r2SCAN predicts that a neutral nitrogen vacancy (site 3 of 6) in GaAlN2 (Cm, No. 8) (supercell size: 36 atoms) has a mean radial displacement of the defect's first coordination shell (positive outward) of -0.039 Å and a greatest distance moved by any host atom of 0.121 Å.